{"formula": "AlGaNSb", "sg": "P3m1", "xc": "PBEsol", "theoretical density [g/cc]": 5.188, "mean distance to the closest neighbouring atom [Å]": 2.118, "unit-cell edge length a [Å]": 3.602, "c-axis length [Å]": 6.622, "mean Sb-site bond distance (CN = 4) [Å]": 2.641}
{"formula": "Pb2YNaO6", "sg": "P4/mmm", "xc": "SevenNet-l3i5 (machine-learned potential)", "ΔEf [eV/atom]": -1.44}